PBEsol predicts that the (101̄0) face of LaPdIn in P6̄2m (19.7 Å film) has a specific surface energy of 1.2 J m-2. PET-OMat-S (machine-learned potential) gives Na₂Cd₂PSb in Cm a V/N of 26 Å³/atom. vdW-DF2 predicts that Sc(Yb) in YbHg₂ in P6/mmm (1 in 12) has an electronic DOS in a window of about ±0.4 eV centered on the Fermi energy of 0.594 states/eV per atom. HSE12 predicts that the (11-20) surface of AlB3N4 in R3m (6.7 Å film) has a CBM depth below vacuum of 2.7 eV. r²SCAN+D3(BJ) gives the (0 1 0) face of GeSiCSn in Pmm2 (16.9 Å film) a WF of 4.6 eV. PBEsol gives Sc₂TiAs₃ in I4/mmm a V/N of 19 Å³/atom. HSE06 gives In₂GaPSb₂ in I4̄m2 (remark: doubtful: it includes the strain energy of another functional's geometry) a ΔH_f of -0.2 eV/atom. r2SCAN gives a neutral Cd-on-Mg antisite in MgCdS2 in Pmc21 (32-atom cell, from the pure elements) a formation energy of 1.7 eV. AM05 predicts that a neutral Ge-on-Ag antisite in CaAg2Ge2 in I4/mmm (25-atom cell) has an electronic DOS in a window of about ±0.4 eV centered on the Fermi energy of 0.269 states/eV per atom. HISS predicts that the (0 0 1) face of LiBeN in P2₁/c (9.4 Å film) has an ionization energy of 6.1 eV. HISS predicts that La₂PbO₅ in Pbam has a V/N of 14 Å³/atom. HISS predicts that WPt₄Cu₃ in C2/m has an electronic DOS in a window of about ±0.4 eV centered on the Fermi energy of 0.292 states/eV per atom. HSE06 predicts that the (1 1 0) face of Zr₂Ta₂Rh in I4/mmm (9.4 Å film) has an electronic DOS in a window of about ±0.2 eV centered on the Fermi energy of 0.563 states/eV per atom. r2SCAN gives Cd₃AlGa₂As₃Se₃ in Cm a density of 5.242 g/cc, an average nearest-neighbour interatomic distance of 2.495 Å, a unit-cell edge length a of 7.132 Å, a b of 12.35 Å, a unit cell dimension c of 7.338 Å and a cell angle beta (conventional cell) of 108.9 degrees. optB88-vdW predicts that Ta2CN in P-6m2 has an electronic DOS in a window of about ±0.2 eV centered on the Fermi energy of 0.517 states/eV per atom. HSE06 gives melilite-type Sr₂ZnGe₂OS₆ an elastic constant C44 of 19.69 GPa, a Poisson's ratio (Voigt–Reuss–Hill average) of 0.282, a longitudinal wave velocity of the polycrystalline aggregate of 4.706 km/s, a transverse sound velocity v_t of the polycrystalline aggregate of 2.594 km/s and a θ_D from elastic constants of 301.6 K. HSE06 gives Sb(As) in Mg₂Si₂P₃As in C2 (1 in 8) a ΔE_sub of 0.9 eV. PBEsol gives Co(Bi) in rhombohedral Bi in R3̄m (1 in 32) (remark: doubtful: it relaxed to a cell whose proportions differ from the given one's by over 8%) a ΔE_sub of 1.7 eV. PET-OMAD-S (machine-learned potential) predicts that SrMoWS₆ in C2 has a V/N of 23 Å³/atom. rMS-RPBEl gives a neutral Ag vacancy (site 1 of 2) in Y4Ag3Ga in R-3m (32-atom cell) an electronic DOS in a window of about ±0.4 eV centered on the Fermi energy of 0.789 states/eV per atom. HSE06 gives V(S)⁰ (site 1 of 5) in Cd₄Zn₃S₅Te₂ in R3m (42-atom cell, from the pure elements) (remark: doubtful: it includes the strain energy of another functional's geometry) a formation energy of 2.8 eV. r2SCAN predicts that V(Hf)⁰ (site 1 of 2) in Hf₂Zr₂NbS₁₀ in P3m1 (45-atom cell) (remark: doubtful: the cells may differ in a second way, such as a distortion that only some of them made, so their differences needn't come from the stated change) has an electronic DOS in a window of about ±0.4 eV centered on the Fermi energy of 0.153 states/eV per atom. PBEsol predicts that the (1 1 0) face of GaAlNAs in Pmn2₁ (12.6 Å film) has a theoretical band gap of 0.3 eV. r2SCAN predicts that AsTe2 in C2/m has a minimum nearest-neighbour distance of 2.594 Å. PET-OMat-S (machine-learned potential) predicts that V(Zr)⁰ (13-fold site) in Zr₆IrSb₂ in P31m (27-atom cell, from the pure elements) has a formation energy of 2.5 eV. HSE06+D3 predicts that an ultrathin sheet of Ge₂PtSe₂Te₂ in C2/m (2 layers) has an ionization energy of 5.7 eV. HSE06 predicts that Nb(Zr) (site 3 of 3) in HfZr₃C₂N₂ in Pmm2 (1 in 12) has an electronic DOS in a window of about ±0.4 eV centered on the Fermi energy of 0.214 states/eV per atom. PBEsol gives Ni₃Bi₂Te₂ in C2/m a V/N of 20 Å³/atom. HISS+SOC predicts that the (1 0 0) face of CsAc₂F₇ in Cmmm (15.5 Å film) has a CBM depth below vacuum of 1.2 eV. r2SCAN gives a (101̄0)-oriented film of Zr₃Ir₂PdAl₃ (about 12 Å thick (on the ordered crystal's own axes), with Ta for the outermost Zr) a WF of 4.6 eV. HSE06 gives the (0 0 1) face of β-TiCu₄ (19.2 Å film) a theoretical band gap of 0.0 eV. HSE06 gives Mo(V) in NbVP in P31m (1 in 9) a ΔE_sub of 0.6 eV.